In3GaSe2S2 (P3m1) | HSE06@PBE | calculated Eg: 1.30 eV
Zn3MoN4 (Pmc21) | PET-OMAD-S (machine-learned potential) | polycrystalline transverse sound velocity: 2.907 km s⁻¹ | Debye temperature ΘD from the average sound velocity: 419.3 K
ZrAg5Sn2 (Pmm2) | PBEsol | D(E) averaged from about 0.2 eV below to about 0.2 eV above EF: 0.440 states/eV per atom
SrMn2BiO6 (I4mm), ferromagnetic | r2SCAN | magnetic moment: 0.70 Bohr magnetons per atom
MoCrB2 (I41md) | PBE | a-axis length: 3.030 angstrom | unit cell dimension c: 16.44 angstrom | theoretical density: 7.462 g/cm^3 | mean NN distance: 2.031 angstrom
Nb2W2SSe7 (P3m1), at 2 GPa | PBE+D3(BJ) | a-axis length: 3.305 angstrom | unit cell dimension c: 24.69 angstrom | theoretical density: 8.093 g/cm^3 | mean NN distance: 2.534 angstrom | minimum first-shell distance around Se: 2.534 angstrom | longest center-to-vertex distance in the Se coordination polyhedron: 2.570 angstrom
FeSbO4 (F222) | PBE+U | magnetic moment: 0.00 Bohr magnetons per atom
Au4InSb (F-43m), at 2 gigapascals | SCAN | average volume per atom: 19.8 A^3/atom
CeOS (F-43m) | MACE-MPA-0 (machine-learned potential) (remark: without LO-TO splitting) | highest-frequency Γ mode without LO–TO splitting: 288 cm⁻¹
CSi2 (P-3m1), -0.75% uniaxial strain parallel to [11-20] | Tersoff (force field) | average volume per atom: 12.7 A^3/atom
Ga2Al3P4As (Imm2) | MACE-MPA-0 (machine-learned potential) | Debye temperature ΘD from the average sound velocity: 431.5 K
Ba2AsNbO6 (P4/mmm) | MACE-MPA-0 (machine-learned potential) (remark: without LO-TO splitting) | highest-frequency Γ mode without LO–TO splitting: 608 cm⁻¹
NaHgCl2 (P4/mmm) | PET-OMat-S (machine-learned potential) | elastic modulus C44: 7.17 GPa | isotropic Poisson ratio (VRH): 0.414 | longitudinal wave velocity of the polycrystalline aggregate: 2.665 km s⁻¹ | polycrystalline transverse sound velocity: 1.019 km s⁻¹ | Debye temperature ΘD from the average sound velocity: 116.2 K
Ti6CN5 (C2/m), biaxial ε∥ = -1%, (100) plane | r2SCAN | a-axis length: 5.235 angstrom | b lattice parameter: 8.936 angstrom | unit cell dimension c: 5.161 angstrom | theoretical density: 5.380 g/cm^3 | mean NN distance: 2.095 angstrom | minimum first-shell distance around N: 2.102 angstrom
Gd2RuSn2 (C2/m) | PBE+U | ΔHf: -0.56 eV atom⁻¹
SnSTe (P3m1), +2% uniaxial strain along [0001] | r2SCAN | D(E) averaged from about 0.4 eV below to about 0.4 eV above EF: 0.268 states/eV per atom